[PBEsol] orthorhombic Cd3HgSe4 (Amm2): E_form = -0.5 eV atom⁻¹